Simulation summary

the reaction Co(acac)3* → Co(CH3C(O)CHC(CH2)O)(acac)2* + H* on Co/Si-terminated CoSi(100) precovered with 2.6 CH3 per nm², 1.56 nm² cell, acac: acetylacetonate | r2SCAN+rVV10//rev-vdW-DF2 (remark: the same calculation in rev-vdW-DF2 missed its lab check on clean surfaces' barriers; the slab's lower magnetic state isn't used) | forward barrier Ea,fwd, referenced to the adsorbed reactant: 0.54 eV | change in apparent activation energy relative to the clean surface, both measured from the gas phase: 0.22 eV
C_O with added H near the a-HfO2/a-InGa3Zn2O8 interface, d_int = 0.1 Å (in a-HfO2, from interface #1) | HSE06 (remark: one site in one model; includes a wider rearrangement of the stack; the passivant doesn't stay bonded at the defect; not checked against measurements) | binding energy of H relative to a free H atom (positive if bound), Fermi level at the VBM of amorphous InGa3Zn2O8: 4.96 eV | energy released on binding a free H atom, with the Fermi level at mid-gap of amorphous InGa3Zn2O8: 3.53 eV | dissociation energy for release of a free H atom, EF = E_CBM of a-InGa3Zn2O8: 2.10 eV
gas-phase dissociative electron attachment e⁻ + V(NtBu)H3 → VH3 + NtBu⁻ | r2SCAN-D4//ωB97X-D3(BJ) (remark: not checked against measurements; the double hybrid and the other functionals disagree) | thermochemical threshold at 0 K: 4.17 eV
zinc-blende aluminum arsenide, pair made of arsenic-site oxygen and the hydrogen interstitial (O_As–H_i), charge +2, Cs symmetry, local vibrational mode: the 2nd highest of 7, a bend or wag of H across its bond to O | HSE06 at r2SCAN's lattice | harmonic frequency calculated in the 64-atom host supercell with one k-point: 1095 1/cm
beta-Ga2O3 in C2/m, interstitial N, neutral, 1 unpaired electron, 1e20 defects/cm³, averaged over directions | r2SCAN + T-matrix and Boltzmann transport (remark: this method missed its lab check; leaves out scattering by the defect's spin or reorientation) | κ_lat(200 K): 26.3 W/m·K | κ_lat(400 K): 12.3 W/m·K | κ_lat(600 K): 8.13 W/m·K
sinoite (disilicon dinitride oxide), pair made of nitrogen-site carbon and nitrogen-site carbon (CN–CN), q = 0, S = 1, approximate C1 symmetry | HSE06 | total carbon spin population: 1.63 electrons | total nitrogen spin population: 0.13 electrons | total oxygen spin population: 0.12 electrons | total silicon spin population: 0.12 electrons
bare Au(111), ordered monolayer of the thiol C6H5F9S (R-SH → RS* + ½ H2, R = 1H,1H,2H,2H-perfluorohexyl), 2.75 molecules per nm², 1 per cell | BEEF-vdW on rev-vdW-DF2 geometries (remark: this kind of calculation missed its lab check; without the metal adatoms that real thiolates bind; such changes were mostly too negative; without the herringbone reconstruction) | work function change upon coating: -0.13 eV
defect complex of an oxygen vacancy and an added sulfur atom near the a-La2O3/a-SiO2 heterointerface, d_int = 1.8 Å (in a-La2O3, from interface #1) | r2SCAN (remark: one site in one model; the passivant doesn't stay bonded at the defect; the defect moves or rebonds away from this site; includes a wider rearrangement of the stack; an unsure charge correction; its depth differs with its charge; the same calculation in HSE06 missed its lab check) | +6/+2 trap level above the valence band edge of amorphous La2O3: 1.59 eV